formula, symmetry, system, theory, remark, result
"hydroxylated monoclinic HfO2(-111), with 2.3 terminal OH and 2.3 bridging OH per nm²", -, "band of the S-C stretch of CH3 bonded to S (mixed with the skeletal bend at S bonded to C and three O; one mode per cell) at the reacting site after the step OH* + MeSO3H → O3SMe* + H2O, 1.3 nm² cell", GGA-PBEsol, the product may have lower forms, average bond length for the stretching mode 1.761 Å
"aqueous conversion of [Mn(C2H7NO)(OH)(H2O)3]⁺ (octahedral, sextet, ligand bound by 1 alcohol OH and 1 amine N, protonated at coordinated alcohol O) to [Mn(C2H7NO)(OH)(H2O)4]⁺ (octahedral, sextet, ligand bound by 1 amine N, protonated at alcohol O)", -, "balanced by liquid water; ligand, in any protonation state: ethanolamine", ωB97M-V/SMD//B3LYP-D4 with no outer waters, not checked against measurements, standard Gibbs energy change at 25 °C 3.2 kJ/mol
Ag, Fm-3m, "Sc migration by the vacancy mechanism, on Ag's site, paired with a vacancy of Ag", optB86b-vdW on r2SCAN geometries, not checked against measurements, "migration barrier in all three dimensions 0.64 eV; highest transition-state energy among the impurity hops, referenced to the ground-state impurity–vacancy complex 0.64 eV; binding energy of the solute–vacancy pair (positive values mean binding) -0.01 eV"
amorphous Al2O3 between TaN(001) electrodes, -, Ta atom (bonded to 6 N at 2.13 to 2.30 Å; 4.4 Å into the electrode from the electrode's outer plane) in a stack, r²SCAN, "one small model of the interface; the stack has a lower, rebuilt form", Bader charge on Ta in the ground state 1.96 e
gallium nitride (GaN), -, "complex formed by Sc replacing Ga and Sc replacing Ga, charge 0, atom: N with 2 Ga at 1.93 Å and 2 Sc at 2.05 to 2.06 Å, 2.0 Å from the defect", HSE06 ΔSCF on r2SCAN geometries, such values missed their lab check, binding-energy shift of the N 1s photoemission peak from its position in the defect-free material -0.69 eV
elementary step *H2O2 → 2 *OH on Ir(111) in the presence of 7.8 preadsorbed CO species per nm², -, supercell area of 1.03 nm², rev-vdW-DF2, not checked against measurements, "energy change of the surface reaction, each species adsorbed on its own -2.16 eV"
α-cristobalite SiO2(101) with 4.9 single silanols per nm², -, "reaction Sn-O-H* + SiMe3(NMe2) → Sn-O-SiMe3* + HNMe2 (next cycle's ligand exchange; following O-H* + SnCl4 → O-SnCl3* + HCl and then O-SnCl3* + H2O → O-SnCl2(OH)* + HCl and then O-SnCl2(OH)* + H2O → O-SnCl(OH)2* + HCl and then O-SnCl(OH)2* + H2O → O-Sn(OH)3* + HCl; the grafted Sn is bonded to one O and one OH of the surface), 1.63 nm² cell", r2SCAN+rVV10, the reference surface relaxed to a lower form; the starting fragment isn't quite the equation's, "outward dipole of the supercell after the reaction and removal of any gaseous by-product, minus that of the pre-reaction surface -0.03 e Å"
amorphous oxide of In and Ga in the atomic ratio 1:2, -, "Ga atom (bonded to 4 O; 3.53 Å from the defect) at an O vacancy with one H 2.7 Å away (charge -1; as H on metal; the missing O was bonded to 1 In and 2 Ga; the metals nearest to the vacant site are Ga at 0.8 Å, In at 2.3 Å, Ga at 2.8 Å, Ga at 3.2 Å and Ga at 3.5 Å)", r²SCAN, "such values missed their lab check; a learned potential made the glass; metals trap two of the electrons, and in HSE06 such forms are almost never as stable as charge +1", gallium-71 quadrupolar coupling C_Q 15.3 MHz; quadrupole asymmetry parameter η 0.47
the reaction Rh(C2H4)2(acac)* → Rh(CH3C(O)CHC(CH2)O)(C2H4)2* + H* on Rh(111) precovered with 15.9 Zn per nm², -, "1.57 nm² cell, acac: acetylacetonate", r2SCAN+rVV10//rev-vdW-DF2, the same calculation in rev-vdW-DF2 missed its lab check on clean surfaces' barriers; the slab's lower magnetic state isn't used, activation energy from the adsorbed reactant 1.31 eV; transition-state energy relative to the gas-phase reactant 0.31 eV
uncoated AlN(10-10) substrate, -, "ordered monolayer of the carboxylic acid C13H26O2 (R-COOH → RCOO* + H*, R = dodecyl, H* on a surface anion), grafting density 2.59 molecules/nm², 2 per simulation cell", optB88-vdW on rev-vdW-DF2 geometries, not checked against measurements, energy of reaction per attached molecule starting from the unfunctionalised substrate and the gas (negative if downhill) -5.85 eV
Nb4N3, I4/mmm, "Pt on Nb's site, the lowest of the inequivalent sites, rich limits set by the pure elements or spontaneous vacancies, ignoring other compounds", optB86b-vdW on r2SCAN geometries, not checked against measurements, heat of solution of bulk platinum at the Nb-rich limit 3.01 eV; heat of solution of bulk platinum at the N-rich limit 1.00 eV
amorphous oxide of Ga and Zn in the atomic ratio 1:1, -, "Zn atom (bonded to 3 O and 1 H; to 4 O without the defect; 2.05 Å from the defect) at an O vacancy holding two H (charge +2; as one H on metal and a hydroxyl; the missing O was bonded to 1 Ga and 2 Zn; nearest metals Ga at 1.7 Å, Zn at 2.1 Å, Zn at 2.1 Å, Zn at 2.9 Å and Zn at 3.8 Å)", r²SCAN, "not checked against measurements; a learned potential made the glass; without the cell's charged background, about 0.2 eV higher per unit of positive charge; with the core hole its sign may differ", "Zn 1s binding energy shift without final-state effects, relative to the Zn average in the defect-free film 0.60 eV; Zn 1s binding energy shift in the initial-state approximation, relative to the same atom without the defect 1.41 eV"
clean Pd(111) surface, -, "Mo atom (in Cl4Mo; bonded to 4 Cl, and to 4 Pd of the surface) of the adsorbed product of the step MoCl5 → MoCl4* + Cl*, adsorbate coverage of 0.95 per nm²", r2SCAN ΔSCF on r2SCAN+rVV10 geometries, not checked against measurements; may be in another magnetic state; the product may have lower forms; may include a change of magnetic state; less sure for a transition metal in a compound, "Mo 3d5/2 core-level shift vs. Mo bonded to 6 C in gaseous molybdenum hexacarbonyl (adsorbate-free surface work function added) -1.21 eV; final-state (screening) part of the Mo 3d5/2 shift (relative to Mo bonded to 6 C in gaseous hexacarbonylmolybdenum, after adding the adsorbate-free surface's work function) -3.84 eV"
bare rutile TiO2(110), -, "ordered monolayer of the carboxylic acid C7HF5O2 (R-COOH → RCOO* + H*, R = pentafluorophenyl, H* on a surface anion), grafting density 2.61 molecules/nm², 1 per simulation cell", rev-vdW-DF2, this kind of calculation missed its lab check; sensitive to the slab's thickness; such tilts were far too large, inclination of the molecular tails to the surface normal 7 °
molybdenum nitride (MoN), "Pnma, orthorhombic", Cd replacing N, RPBE on r2SCAN geometries, "not checked against measurements; the perfect host can distort, which makes this less sure", E_sol(Cd) vs. bulk Cd and N2 7.98 eV
amorphous oxide of Ga and Zn in the atomic ratio 1:2, -, "Ga atom (bonded to 4 O; 3.48 Å from the defect) at an O vacancy with one H 2.8 Å away (charge -1; as H on metal; the missing O was bonded to 3 Ga; the metals nearest to the vacant site are Ga at 1.5 Å, Ga at 1.6 Å, Ga at 2.5 Å, Zn at 3.3 Å and Zn at 3.7 Å)", r²SCAN, "not checked against measurements; a learned potential made the glass; metals trap two of the electrons, and in HSE06 such forms are almost never as stable as charge +1; without the cell's charged background, about 0.2 eV higher per unit of positive charge; with the core hole its sign may differ", "Ga 1s binding energy shift without final-state effects, relative to the Ga average in the defect-free film 0.06 eV; Ga 1s binding energy shift in the initial-state approximation, relative to the same atom without the defect 0.05 eV"
hydroxylated α-Al2O3(0001) surface (15.3 bridging OH nm⁻²), -, "reaction (O)2Al(OiPr)* + H2O → (O)2Al(OH)* + iPrOH (co-reactant's ligand exchange; following O-H* + AlMe2(OiPr) → O-AlMe(OiPr)* + CH4 and then O-H* + O-AlMe(OiPr)* → (O)2Al(OiPr)* + CH4; the grafted Al is bonded to two O and one OH of the surface), 1.37 nm² supercell", transition-state theory on HSE06-D3(BJ)//r2SCAN+rVV10, r2SCAN+rVV10 missed its lab check on barriers; the products lie above the transition state, "log k (base 10, s⁻¹) referenced to the adsorbed state, T = 300 °C 5.7; log k (base 10, s⁻¹) referenced to the adsorbed state, T = 400 °C 6.8"
hexagonal La2O3, P-3m1, "C on O's site, net spin 0 μB at charge +6 and 1 μB at charge +5, in a metastable form at charge +5", r²SCAN, it has rearranged away from the named sites; one charge is never the lowest (negative U); an unsure charge correction; the host also self-traps holes; such energies were too low in their lab check, vertical emission energy for radiative hole capture at charge state +5 1.32 eV; vertical hole photoionization energy of the defect in charge state +6 3.38 eV
Sc-Al compound ScAl, "Pm-3m, cubic", "antisite disorder, chemical long-range order 0.00 (1 ordered, 0 random), spin-polarized from a ferromagnetic start", LDA on PBEsol geometries, "the lattice partly rebuilt itself on relaxing; a cell changed shape, which a film might not allow; relaxed without spin", mean absolute local magnetic moment 0.00 μB; largest local magnetic moment magnitude 0.00 μB
Hf atom dissolved interstitially in amorphous Ta50Si20N30, -, "largest-void insertion with ionic relaxation, mean of the per-site values", r²SCAN, "not checked against measurements; a learned potential made the glass; an estimate, as the glass settled further at some sites", dissolution energy relative to bulk Hf -0.49 eV
stepped Au(100) surface with a single Pt adatom at a close-packed step, -, -, RPBE, "the same calculation in r2SCAN+rVV10 missed its lab check on barriers; the adatom is metastable, as it's lower once it enters or rearranges the surface", "activation energy for adatom hopping on the upper terrace 1.036 eV; hop barrier for an adatom attached at the step's foot, moving along the step 0.576 eV; energy barrier for an adatom at the upper step edge to hop down to the lower terrace 1.211 eV; Ehrlich-Schwoebel (ES) barrier, hopping mechanism, as descent saddle minus terrace saddle 0.092 eV; interlayer diffusion barrier by the exchange (push-out) mechanism, from the upper step edge 0.230 eV; excess energy of the exchange-descent transition state over the terrace-diffusion transition state -0.889 eV"
4H-SiC, P63mc, "S on C's site next to vanadium (V, which isn't a vacancy) on Si's site, in its lowest form at each charge", DD-r2SCAN, not checked against measurements, "V_rel (q = 0) 14.6 Å³; rate of change of formation energy with (001) in-plane biaxial tensile strain at charge 0 -530 meV/%; rate of change of the formation energy with uniaxial-stress tensile strain along [100], q = 0, lowest value over orientations -214 meV/%; dE_f/dε for uniaxial stress ∥ [100] (ε > 0 in tension, q = 0, max. over orientations) -206 meV/%"
H-terminated Ge(111) (one H per top-layer Ge atom), -, "O atom (in ClMoO2; bonded to Mo; one of 2 alike) of the adsorbed product of the step Ge-H* + MoO2Cl2 → Ge-MoO2Cl* + HCl, adsorbate coverage of 0.80 per nm²", r2SCAN ΔSCF on r2SCAN+rVV10 geometries, "not checked against measurements; the product may have lower forms; less sure, as electrons probably drifted into a level that the hole pulls down", "ΔBE(O 1s) vs. O bonded to Mo in MoO2Cl2(g) -3.18 eV; electronic relaxation part of the oxygen 1s XPS shift, referenced to O attached to Mo in MoO2Cl2 vapour -2.34 eV"
Ba-doped tetragonal (P42/nmc) Hf0.5Zr0.5O2 with Ba on 3.12% of cation sites and compensating vacancies on 1.56% of O sites, -, "epitaxially strained to the (111) plane of the polar phase at -2% biaxial strain, in its own lowest-energy orientation, single Zr16Hf15BaO63 SQS", r2SCAN+rVV10, "this method missed its lab check; the tetragonal cell is distorted, and is tetragonal only on average", ΔE relative to the polar Pca2_1 film 17.4 meV per formula unit